Simulation summary

formula & functional & remark & segregation energy from its most stable site in bulk Rh (negative if bound) [eV] \\
\hline
Au diffusion along the Σ5 (210)[001] symmetric tilt grain boundary in fcc Rh & r²SCAN & this method missed its lab check & -0.78 \\